Simulation summary

HSE06 run on PdCu2 (I4/mmm), (001) surface, 13.4 Å film finished: E_vac − EF = 4.3 eV
r2SCAN+rVV10 run on (101) Sn4AuCo surface (P4/mmm, tetragonal), 7.4 Å thick finished: E_vac − EF = 4.4 eV